DFT results

PET-OMat-S (machine-learned potential) predicts that BaSr3C8 (C2, no. 5) has a B_0 of 44 GPa.
HISS predicts that BaPt2Zn2 (I4/mmm, no. 139) (+3.38% shear deformation between [100] and [001]) has a density of states within about 0.2 eV of the Fermi energy of 0.256 states/eV per atom, a strain energy per atom of 2.958 meV per atom and a shear stress of 1.299 GPa.
HSE06 predicts that SnGe6C (P3m1, no. 156) (uniaxial strain ∥ [0001]: +0.75%) has a density of states within about 0.2 eV of the Fermi energy of 0.116 states/eV per atom.
HSE06 gives SrAlN (P4/nmm, no. 129) a lowest zone-center optical phonon frequency (negative if imaginary) of 96.90 cm⁻¹.
AM05 gives Zr3TiSe8 (Cm) (remark: doubtful: the gap is so narrow that the bands may be inverted) a CBM effective mass of 0.31 m₀.
PET-MAD-S 1.6 (machine-learned potential) predicts that Al4NP2Sb (P-4m2, no. 115) has a mean atomic volume of 19 Å^3/atom.
PBEsol predicts that HfZrCSi (Pmn21, no. 31) has a θ_D^el of 315.1 K.
PBEsol0 gives Li2NaTaS4 (P-42m, no. 111) (+3% biaxial strain parallel to (001)) a calculated bandgap of 4.9 eV.
optB88-vdW gives Sr2ZnAsBi (P21/m, no. 11) (remark: doubtful: the gap is so narrow that the bands may be crossed or inverted) a calculated direct band gap of 0.125 eV.
AM05 gives CsNa2Sb (Fm-3m, no. 225) (remark: without LO-TO splitting) an ω_max(Γ) of 127 cm⁻¹.
HSE03 gives Ti5Pd (Cmmm, no. 65) a mean atomic volume of 16 Å^3/atom.
MACE-MPA-0+D3(BJ) (machine-learned potential) gives Ba3ZnN2O (P4/mmm, no. 123) a formation energy from the elements of -1.2 eV/atom.
r2SCAN gives TiAgB (Cmcm, no. 63) (-1.2% biaxial strain parallel to (100)) a density of states within about 0.2 eV of the Fermi energy of 0.371 states/eV per atom and an average in-plane stress (tensile positive) of -3.328 GPa.
HSE06 gives monoclinic InNbO4 (at 2 GPa) a calculated bandgap of 4.9 eV.
PET-OMAD-S (machine-learned potential) gives WCu2Al (P4/mmm, no. 123) (remark: doubtful: it relaxed to a cell whose proportions differ from the given one's by over 8%) a mean atomic volume of 13 Å^3/atom.
OFR2 gives Ba2CuO3 (Immm, no. 71) a density of states within about 0.2 eV of the Fermi energy of 0.117 states/eV per atom.